Simulation summary

compound; case; theory; remark; result
a-InGaZnO (In:Ga:Zn = 1:3:6); "Ga atom (bonded to 4 O; 3.96 Å from the defect) at an O vacancy holding one H (charge -1; as H on metal; the missing O was bonded to 1 In, 1 Ga and 1 Zn; nearest metals Ga at 2.1 Å, Zn at 2.3 Å, Zn at 3.1 Å, In at 3.4 Å and Zn at 3.5 Å)"; DFT-r2SCAN; "such values missed their lab check; a learned potential made the glass; it may ionize in a larger cell; metals trap two of the electrons, and in HSE06 such forms are almost never as stable as charge +1"; "⁷¹Ga QCC (C_Q) -18.4 MHz; EFG tensor asymmetry 0.64"
melt-quenched amorphous InGaZnO4 (quench rate 3 K/ps); "Ga atom (bonded to 4 O; 3.71 Å from the defect) at interstitial H (charge -1; as H on metal; nearest metals Ga at 1.7 Å, Zn at 1.8 Å, Ga at 2.5 Å, In at 2.9 Å and In at 3.2 Å)"; DFT-r2SCAN; "such values missed their lab check; a learned potential made the glass; usually not the lowest form at this charge; the sign means little, as η is near 1"; "⁷¹Ga QCC (C_Q) 13.2 MHz; EFG tensor asymmetry 0.99"
a-InGaZnO (In:Ga:Zn = 1:1:4); "Ga atom (bonded to 5 O; 3.61 Å from the defect) at interstitial H (charge -1; as H on metal; nearest metals Zn at 1.7 Å, In at 1.8 Å, Zn at 2.6 Å, Ga at 3.2 Å and Zn at 3.2 Å)"; LAK on r2SCAN geometries; "such values missed their lab check; a learned potential made the glass; usually not the lowest form at this charge"; ⁷¹Ga QCC (C_Q) 25.5 MHz
a-InGaZnO (In:Ga:Zn = 1:3:2); Ga atom (bonded to 4 O at 1.82 to 1.90 Å), quenched sample no. 5, free of defects; r2SCAN with semicore states; "such values missed their lab check; a learned potential made the glass"; ⁷¹Ga QCC (C_Q) 18.4 MHz
amorphous In-Ga-O with In:Ga = 3:1; "Ga atom (bonded to 4 O; 3.32 Å from the defect) at an O vacancy holding two H (charge +2; as one H on metal and a hydroxyl; the missing O was bonded to 1 In and 2 Ga; nearest metals Ga at 1.7 Å, Ga at 2.2 Å, In at 2.4 Å, In at 3.2 Å and Ga at 3.4 Å)"; HSE06 on r2SCAN geometries; "such values missed their lab check; a learned potential made the glass; includes a lasting rearrangement of the glass"; ⁷¹Ga QCC (C_Q) 16.0 MHz
a-InGaZnO (In:Ga:Zn = 2:1:1); "Ga atom (bonded to 4 O; 3.53 Å from the defect) at interstitial H (charge +1; as a hydroxyl; nearest metals Zn at 2.2 Å, Ga at 2.4 Å, Zn at 2.4 Å, In at 2.6 Å and In at 2.8 Å)"; HSE06 on r2SCAN geometries; "such values missed their lab check; a learned potential made the glass"; ⁷¹Ga QCC (C_Q) 21.8 MHz
a-InGaZnO (In:Ga:Zn = 4:2:3); Ga atom (bonded to 5 O at 1.88 to 2.05 Å), quenched sample no. 5, free of defects; LAK on r2SCAN geometries; "such values missed their lab check; a learned potential made the glass"; ⁷¹Ga QCC (C_Q) 9.7 MHz
amorphous In-Ga oxide (In:Ga = 1:5); "Ga atom (neighbours O at 1.88, 1.93, 2.00 and 2.16 Å; H at 1.55 Å; nearest metal Ga at 2.83 Å; 1.55 Å from the defect) at an O vacancy holding two H (charge +2; as one H on metal and a hydroxyl; the missing O was bonded to 3 Ga; nearest metals Ga at 2.0 Å, Ga at 2.2 Å, Ga at 2.6 Å, Ga at 3.2 Å and Ga at 3.4 Å)"; HSE06 on r2SCAN geometries; "such values missed their lab check; a learned potential made the glass"; "⁷¹Ga QCC (C_Q) -40.6 MHz; EFG tensor asymmetry 0.30"
amorphous In-Ga-Zn oxide (In:Ga:Zn = 1:4:1); "Ga atom (bonded to 4 O; 3.33 Å from the defect) at an O vacancy holding one H (charge -1; as H on metal; the missing O was bonded to 1 In and 2 Ga; nearest metals Ga at 1.7 Å, In at 1.8 Å, Ga at 2.3 Å, Ga at 3.2 Å and Ga at 3.3 Å)"; LAK on r2SCAN geometries; "such values missed their lab check; a learned potential made the glass; metals trap two of the electrons, and in HSE06 such forms are almost never as stable as charge +1"; ⁷¹Ga QCC (C_Q) 18.3 MHz
a-InGaZnO (In:Ga:Zn = 4:1:1); "Ga atom (bonded to 4 O; 2.85 Å from the defect) at an O vacancy holding one H (charge -1; as H on metal; the missing O was bonded to 1 In and 2 Ga; nearest metals Zn at 1.7 Å, In at 1.8 Å, In at 2.3 Å, In at 2.4 Å and Ga at 3.5 Å)"; HSE06 on r2SCAN geometries; "such values missed their lab check; a learned potential made the glass; metals trap two of the electrons, and in HSE06 such forms are almost never as stable as charge +1"; ⁷¹Ga QCC (C_Q) 19.6 MHz
amorphous In-Ga-O with In:Ga = 1:2; "Ga atom (bonded to 4 O; 2.94 Å from the defect) at an O vacancy holding one H (charge -1; as H on metal; the missing O was bonded to 4 Ga; nearest metals Ga at 1.7 Å, Ga at 2.0 Å, Ga at 2.2 Å, Ga at 2.2 Å and Ga at 3.3 Å)"; HSE06 on r2SCAN geometries; "such values missed their lab check; a learned potential made the glass; it may ionize in a larger cell; metals trap two of the electrons, and in HSE06 such forms are almost never as stable as charge +1"; ⁷¹Ga QCC (C_Q) 7.6 MHz
amorphous In-Ga-O with In:Ga = 1:1; Ga atom (bonded to 5 O at 1.86 to 2.05 Å), quenched sample no. 3, free of defects; LAK on r2SCAN geometries; "such values missed their lab check; a learned potential made the glass"; ⁷¹Ga QCC (C_Q) -18.4 MHz
a-InGaZnO (In:Ga:Zn = 5:1:6); Ga atom (bonded to 4 O at 1.81 to 1.88 Å), quenched sample no. 2, free of defects; DFT-r2SCAN; "such values missed their lab check; a learned potential made the glass"; "⁷¹Ga QCC (C_Q) -23.0 MHz; EFG tensor asymmetry 0.85"
amorphous Ga2O3; "Ga atom (bonded to 5 O; 3.51 Å from the defect) at an O vacancy (charge 0; the missing O was bonded to 3 Ga; nearest metals Ga at 1.5 Å, Ga at 1.7 Å, Ga at 2.0 Å, Ga at 2.8 Å and Ga at 3.1 Å)"; DFT-r2SCAN; "such values missed their lab check; a learned potential made the glass"; "⁷¹Ga QCC (C_Q) 22.6 MHz; EFG tensor asymmetry 0.46"
amorphous Ga-Zn oxide (Ga:Zn = 5:1); "Ga atom (bonded to 4 O; 3.69 Å from the defect) at an O vacancy (charge +2; the missing O was bonded to 3 Ga; nearest metals Ga at 2.3 Å, Ga at 2.3 Å, Ga at 2.6 Å, Ga at 2.8 Å and Ga at 3.5 Å)"; HSE06 on r2SCAN geometries; "such values missed their lab check; a learned potential made the glass"; ⁷¹Ga QCC (C_Q) 8.1 MHz
amorphous Ga-Zn-O with Ga:Zn = 1:5; Ga atom (bonded to 5 O at 1.87 to 2.08 Å), quenched sample no. 1, free of defects; DFT-r2SCAN; "such values missed their lab check; a learned potential made the glass"; "⁷¹Ga QCC (C_Q) 8.7 MHz; EFG tensor asymmetry 0.13"
a-InGaZnO (In:Ga:Zn = 3:2:1); "Ga atom (bonded to 5 O; 2.50 Å from the defect) at an O vacancy holding two H (charge +2; as one H on metal and a hydroxyl; the missing O was bonded to 2 In and 1 Zn; nearest metals In at 1.9 Å, Zn at 2.3 Å, In at 2.6 Å, Ga at 2.9 Å and Ga at 3.3 Å)"; LAK on r2SCAN geometries; "such values missed their lab check; a learned potential made the glass"; ⁷¹Ga QCC (C_Q) 17.7 MHz
amorphous Ga-Zn-O with Ga:Zn = 1:1; Ga atom (bonded to 4 O at 1.83 to 1.92 Å) (the higher in coupling of 2 such), quenched sample no. 2, free of defects; LAK on r2SCAN geometries; "such values missed their lab check; a learned potential made the glass"; ⁷¹Ga QCC (C_Q) 18.6 MHz
a-InGaZnO (In:Ga:Zn = 2:2:1); "Ga atom (bonded to 4 O; 3.82 Å from the defect) at interstitial H (charge -1; as H on metal; nearest metals Ga at 1.6 Å, In at 2.5 Å, Zn at 3.3 Å, Zn at 3.3 Å and In at 3.3 Å)"; LAK on r2SCAN geometries; "such values missed their lab check; a learned potential made the glass; usually not the lowest form at this charge"; ⁷¹Ga QCC (C_Q) -16.8 MHz
a-InGaZnO (In:Ga:Zn = 1:1:2); Ga atom (bonded to 4 O at 1.84 to 1.91 Å), quenched sample no. 3, free of defects; HSE06 on r2SCAN geometries; "such values missed their lab check; a learned potential made the glass; the sign means little, as η is near 1"; ⁷¹Ga QCC (C_Q) -11.9 MHz
a-InGaZnO (In:Ga:Zn = 2:3:1); "Ga atom (bonded to 4 O; 3.21 Å from the defect) at interstitial H (charge -1; as a hydroxyl; nearest metals Ga at 2.5 Å, Ga at 2.7 Å, In at 2.8 Å, In at 3.0 Å and Ga at 3.2 Å)"; LAK on r2SCAN geometries; "such values missed their lab check; a learned potential made the glass; it may ionize in a larger cell; metals trap two of the electrons, and in HSE06 such forms are almost never as stable as charge +1; the sign means little, as η is near 1"; ⁷¹Ga QCC (C_Q) -16.9 MHz